DFT results

Q: What does RPBE at r²SCAN's lattice give for a pair made of a substitutional Mg impurity at the Hf site and a substitutional N impurity at the O site (MgHf–NO) in hafnium zirconate (space group Pc) (polar orthorhombic phase, Hf and Zr in alternate (001) planes, charge +2, at a 3-fold site of O, C1 symmetry, local vibrational mode: the highest of 2) (remark: its lab check passed, but had no case like this)?
A: The harmonic wavenumber is 1093 1/cm.

Q: What does HSE06 give for a substitutional Re impurity at the Al site (ReAl) in wurtzite aluminium nitride (space group P63mc) (total magnetic moment 2 μB for q = +2 and 1 μB for q = +1)?
A: The charge-state transition level (2+/+) referenced to the VBM is 2.33 eV and the charge-state transition level (2+/+) under the CBM is 3.26 eV.